Formula; Symmetry; System; Functional; Ionization potential [eV]; measured
Al2CS; P-3m1; (0001) surface; r²SCAN; 5.84; -
CaBeO2; P3_121; (01-12) surface; r²SCAN; 5.37; -
Sr2SnS5; P2_12_12; (041) surface; r²SCAN; 4.26; -
8H-silicon carbide; P6_3mc; (11-20) surface; r²SCAN; 5.56; SiC (phase not stated): ionisation energy = 6.5 eV (approximate value)
fluorite-type SrCl2; Fm-3m; (111) surface; r²SCAN; 7.58; -
hexahydroborite (Ca[B(OH)4]2·2H2O); -; (100) surface; r²SCAN+rVV10; 7.96; -
Ba3Bi2O8; R-3m; (01-15) surface; r²SCAN+rVV10; 6.04; -
wollastonite (calcium metasilicate); P-1; (001) surface; r²SCAN; 6.09; -
HgCd2Te2Se; Cmc21; (110) surface; r²SCAN+rVV10; 5.61; -
antifluorite lithium sulphide; Fm-3m; (111) surface; r²SCAN; 4.80; -
LaAlH6; R-3m; (11-20) surface; r²SCAN; 5.71; -
NaCl-type barium selenide; -; (100) surface; r²SCAN; 4.45; BaSe (cubic, Fm-3m): ionisation energy = 4.7 eV (298 K, photoelectric threshold)